{"compound": "rock-salt MnO", "space_group": "Fm-3m", "method": "GGA-PBE", "remark": "not the ground state", "magnetic moment [μB per atom]": 2.38}
{"compound": "TiVO4", "space_group": "Pc", "system": "(010) surface, 9.1 Å film", "method": "GGA-PBEsol", "magnetic moment [μB per atom]": 0.17}
{"compound": "B2 FeCo", "system": "(110)-oriented surface, 5.9 Å film", "method": "GGA-PBEsol", "magnetic moment [μB per atom]": 2.21}
{"compound": "Mn3Ge", "space_group": "Pm-3m", "system": "(111) surface, 8.3 Å film", "method": "WC", "magnetic moment [μB per atom]": 1.43}
{"compound": "PdNi2", "space_group": "C2/c", "method": "GGA-PBEsol", "magnetic moment [μB per atom]": 0.56}
{"compound": "L12 Pd3Fe", "space_group": "Pm-3m", "system": "(111)-oriented surface, 6.6 Å film", "method": "LDA (VWN)", "magnetic moment [μB per atom]": 1.03}
{"compound": "NbMn", "system": "(010)-oriented film, about 11 Å thick ({110} on the underlying cubic axes), with Fe for the outermost Mn", "method": "GGA-PBEsol", "magnetic moment [μB per atom]": 0.36}
{"compound": "CoPd", "system": "(100)-oriented film, about 8 Å thick ({110} on the underlying cubic axes)", "method": "LDA", "magnetic moment [μB per atom]": 1.12}